Q: What does PET-MAD-S 1.6 (machine-learned potential) give for Ca2Ru2BC in P4mm?
A: The bulk modulus is 38 GPa.

Q: What does MACE-MPA-0 (machine-learned potential) give for K7NaO4 in Imm2, no. 44?
A: The v_t (polycrystal) is 2.197 km s⁻¹ and the Debye temperature from elastic wave velocities is 248.8 K.

Q: What does PBE0 give for hafnium incorporated on the indium sublattice (site 2 of 2) in In2Al2BAs5 in R3m, no. 160 (1 in every 8 substituted) (remark: doubtful)?
A: The total magnetic moment per cell is 0.500 μ_B and the largest local magnetic moment (spin contribution) is 0.217 μ_B.

Task: estimate the PBEsol result for a (11-20) slab of Li4SrAs2 in R-3m, no. 166 (film 10.9 angstroms in thickness).
Answer: CBM depth below vacuum 2.95 eV

Task: estimate the r²SCAN result for the (101) surface of La2Sc4Ge3O2 in I4/mmm (8.4 Å film).
Answer: average nearest-neighbour interatomic distance 2.411 angstrom, geometric slab thickness excluding atomic radii 7.690 angstrom and shortest interatomic distance 2.156 angstrom

Task: estimate the v2-sregTM result for LaRuCoB2 in I-4m2, no. 119.
Answer: density of states N(E) averaged over approximately E_F ± 0.4 eV 0.458 states/eV per atom

Task: estimate the PBEsol result for a neutral indium antisite on the yttrium site (site 3 of 4) in Y6ScInN8 in P2/m, no. 10 (supercell size: 32 atoms, reference: pure elements).
Answer: formation enthalpy 4.14 eV

Q: What does r²SCAN give for iron incorporated on the palladium sublattice (next to 4 Pd, 3 Zn and 4 Zr) in Zr2Pd4ZnAl in P-3m1, no. 164 (1 in every 16 substituted)?
A: The density of states N(E) averaged over approximately E_F ± 0.4 eV is 0.550 states/eV per atom.